crystal	system	theory	remark	EB(Al 2p3/2) (adsorbate-free surface E_vac = 0, calibrated to one experimental line) [eV]
a-Al2O3 (7.2 F/nm²)	surface Al atom (bonded to 3 O and F, and to C of the adsorbate; 1.4 Å below the adsorbate-free surface's top heavy atom) beside reacted GaMe3 (split into C2H6Ga (on F) and CH3 (on Al)), coverage 0.90 per nm²	HSE06 ΔSCF on r²SCAN+rVV10 geometries	its lab check passed, but had no case like this; one small patch, and a learned potential made the glass; the surface is metastable, as it has a lower form; its calibration, in a metal, may not carry over; other products may be lower	81.00